Sr₂TiPd₃As₄ (#115), neutral Sr-on-Ti antisite defect, 40-atom cell by HSEsol -> density of states within about 0.4 eV of the Fermi level 0.234 states/eV per atom
BaMgAu (#157), neutral Mg-on-Ba antisite defect, 27-atom cell by MS1 -> density of states within about 0.4 eV of the Fermi level 0.613 states/eV per atom
Ag₅Cu₂ (#12), (100)-oriented surface, 9.5 Å film by DFT-LDA (remark: doubtful: it includes the strain energy of another functional's geometry) -> surface energy 1.69 J/m²
Nb6InS8 (P3), neutral In-on-S antisite (site 4 of 4), 30-atom cell by r2SCAN meta-GGA -> mean outward shift of the defect site's first shell of neighbours 0.070 Å
Cd₃HgSe₃S (#38) by PET-OMat-S (machine-learned potential) -> formation energy -0.50 eV per atom
Zr4AuGaN2 (P-6m2) by HSE06 hybrid DFT -> density of states within about 0.2 eV of the Fermi level 0.314 states/eV per atom
LaHf2Pd9 (P4/mmm), neutral La-on-Pd antisite (site 3 of 4), 24-atom cell by r2SCAN meta-GGA -> density of states within about 0.4 eV of the Fermi level 0.394 states/eV per atom
Li₃HTeO₄ (#11), Pb-on-Li substitution (site 1 of 2), 1 in 12 by r2SCAN+D3(BJ) -> lattice constant a 5.431 Å, lattice constant b 6.466 Å, lattice constant c 6.956 Å, mean distance from the doped site to its 4 nearest neighbours 2.366 Å, change in volume per atom 14.04 %